First-principles data

| Compound | Symmetry | System | Theory | Result |
|---|---|---|---|---|
| monoclinic Au₂TeS | Cm | - | r2SCAN+rVV10 | rms displacement along one axis at 298 K (Au) 0.122 Å; rms displacement along one axis at 298 K (Te) 0.110 Å; rms displacement along one axis at 298 K (S) 0.113 Å |
| tetragonal Ba₂RhIr₃Sn₄ | P-4m2 | - | r2SCAN | field gradient Vzz (Rh) 1.45 ×10²¹ V/m² |
| orthorhombic ZrIrGa₄ | Cmcm | Ir-193 Mossbauer data | r2SCAN | quadrupole splitting (Ir) 2.28 mm/s; field gradient Vzz (Ir) 14.7 ×10²¹ V/m²; field gradient's asymmetry (Ir) 0.13 |
| CaFeSi | Cmme | - | r2SCAN+rVV10 | states at Fermi level 0.10 per eV per atom; unenhanced Sommerfeld coefficient 0.69 mJ/(mol K²) |
| tetragonal LaIrGeSi₂ | I4mm | - | r2SCAN | field gradient Vzz (Ir) -6.64 ×10²¹ V/m²; field gradient's asymmetry (Ir) 0.00 |
| orthorhombic Sc₂PtCu₂ | Immm | - | r2SCAN | field gradient Vzz (Pt) 25.1 ×10²¹ V/m²; field gradient's asymmetry (Pt) 0.82 |
| tetragonal NaPb₂AcSe₄ | I4/mmm | - | r2SCAN+rVV10 | rms displacement along one axis at 0 K (Na) 0.076 Å; rms displacement along one axis at 0 K (Pb) 0.040 Å; rms displacement along one axis at 0 K (Ac) 0.034 Å; rms displacement along one axis at 0 K (Se) 0.047 Å |
| monoclinic Ca₂InN₂ | C2/m | - | r2SCAN | nearest neighbours (In–N) 2.14 Å; nearest neighbours (Ca–N) 2.36 Å |